DFT results

[r2SCAN meta-GGA] Cr8Al [C2/m], in the V8Al lattice: mean nearest-neighbour (NN) spacing = 2.493 Å, mean distance d_avg of the 14 nearest atoms from the Cr site = 2.767 Å
[DFT (PBEsol)] Cu2CrGeSe4 [I-42m], +3% (001) biaxial strain, out-of-plane dimension fixed: mean nearest-neighbour (NN) spacing = 2.450 Å, d_min(Se–first shell) = 2.434 Å, longest Se bond length in the first coordination shell = 2.522 Å
[r2SCAN meta-GGA] Y4CoNi3Ga8 [Cm] (remark: doubtful): mean nearest-neighbour (NN) spacing = 2.559 Å
[r2SCAN meta-GGA] PdCo3SiGe3 [Cm], -2.4% (100) biaxial strain, out-of-plane dimension fixed: mean nearest-neighbour (NN) spacing = 2.284 Å, d_min(Co–first shell) = 2.188 Å, longest Co bond length in the first coordination shell = 2.778 Å
[DFT (PBEsol)] Lu6In2N [Fm-3m], in the Sc6In2N lattice: mean nearest-neighbour (NN) spacing = 2.428 Å, mean first-shell distance at the Lu site = 2.221 Å
[HSE06 hybrid DFT] monoclinic lanthanum orthoniobate, strained +0.75% in shear between [100] and [010]: mean nearest-neighbour (NN) spacing = 1.961 Å, d_min(Nb–first shell) = 1.839 Å, longest Nb bond length in the first coordination shell = 1.893 Å
[DFT (PBEsol)] CrPd2 [P21/m], +2.4% biaxial strain in the (001) plane, other dimensions held: mean nearest-neighbour (NN) spacing = 2.673 Å, d_min(Pd–first shell) = 2.672 Å, longest Pd bond length in the first coordination shell = 2.798 Å
[r2SCAN meta-GGA] Nb5Mo [P4/mmm], strained +3.6% in shear between [001] and [110]: mean nearest-neighbour (NN) spacing = 2.763 Å, d_min(Mo–first shell) = 2.741 Å, longest Mo bond length in the first coordination shell = 2.845 Å
[r2SCAN meta-GGA] ordered In0.5Ga0.5As [P3m1], in the InGaSb2 lattice: mean nearest-neighbour (NN) spacing = 2.699 Å, mean distance d_avg of the 4 nearest atoms from the As site = 2.751 Å
[DFT (PBEsol)] Ba2FePbF6 [P4/mmm], in the Ba2FePbO6 lattice: mean nearest-neighbour (NN) spacing = 2.138 Å, mean first-shell distance at the F site = 2.027 Å
[r2SCAN meta-GGA] PdAu2Sn4 [R-3m], in the PdAu2In4 lattice: mean nearest-neighbour (NN) spacing = 2.747 Å, mean first-shell distance at the Sn site = 2.908 Å
[HSE06 hybrid DFT] CaCdOS [P6_3mc], uniaxially strained by +1.5% along [0001], zero transverse strain: mean nearest-neighbour (NN) spacing = 2.295 Å, d_min(Ca–first shell) = 2.347 Å, longest Ca bond length in the first coordination shell = 2.347 Å
[r2SCAN meta-GGA] Cd2GeSiN4 [I-42m], +3% biaxial strain in the (001) plane, other dimensions held: mean nearest-neighbour (NN) spacing = 1.936 Å, d_min(N–first shell) = 1.800 Å, longest N bond length in the first coordination shell = 1.933 Å
[HSE06 hybrid DFT] LiCu2AgZrSe4 [P-42m], strained +4.5% in shear between [001] and [100]: mean nearest-neighbour (NN) spacing = 2.533 Å, d_min(Ag–first shell) = 2.697 Å, longest Ag bond length in the first coordination shell = 2.713 Å
[r2SCAN meta-GGA] CuZn2Ge [P6_3/mmc], in the IrZn2Ge lattice: mean nearest-neighbour (NN) spacing = 2.523 Å, mean distance d_avg of the 11 nearest atoms from the Cu site = 2.676 Å
[rVV10] C2H4N2NiSe4 [P2_1/c], in the C2H4N2NiS4 lattice: mean nearest-neighbour (NN) spacing = 1.433 Å, mean first-shell distance at the Se site = 1.889 Å
[r2SCAN meta-GGA] Ca2Pt2Hg [Immm], in the Ca2Pt2Zn lattice: mean nearest-neighbour (NN) spacing = 2.750 Å, mean distance d_avg of the 4 nearest atoms from the Hg site = 2.633 Å
[r2SCAN+rVV10] Ni2Se [Cmcm], uniaxially strained by +2% along [001], zero transverse strain: mean nearest-neighbour (NN) spacing = 2.289 Å, d_min(Ni–first shell) = 2.276 Å, longest Ni bond length in the first coordination shell = 2.538 Å
[HSE06 hybrid DFT] Zn2Hg2SSe3 [P3m1], +2.4% biaxial strain in the (0001) plane, other dimensions held: mean nearest-neighbour (NN) spacing = 2.513 Å, d_min(S–first shell) = 2.366 Å, longest S bond length in the first coordination shell = 2.604 Å
[HSE06 hybrid DFT] ordered SrSi0.5Ge0.5H6 [R-3m], +2.4% (0001) biaxial strain, out-of-plane dimension fixed: mean nearest-neighbour (NN) spacing = 1.748 Å, d_min(Si–first shell) = 1.599 Å, longest Si bond length in the first coordination shell = 1.599 Å
[HSE06 hybrid DFT] LiLu2NbO6 [P2_1/c], in the LiLa2NbO6 lattice: mean nearest-neighbour (NN) spacing = 2.063 Å, mean distance d_avg of the 8 nearest atoms from the Lu site = 2.504 Å
[r2SCAN meta-GGA] Nb2Cu5Al [Pmmm], in the Nb2Ru5Al lattice: mean nearest-neighbour (NN) spacing = 2.668 Å, mean distance d_avg of the 12 nearest atoms from the Cu site = 2.763 Å
[r2SCAN+rVV10] ordered Sn0.25Ge0.75Se0.75Te0.25 [Pm], strained +1.12% in shear between [010] and [100]: mean nearest-neighbour (NN) spacing = 2.620 Å, d_min(Sn–first shell) = 2.783 Å, longest Sn bond length in the first coordination shell = 2.909 Å
[DFT (PBEsol)] La2Mn2CSi2 [C2/m], on the lattice of La2Mn2CGe2: mean nearest-neighbour (NN) spacing = 2.214 Å, mean distance d_avg of the 3 nearest atoms from the Si site = 2.315 Å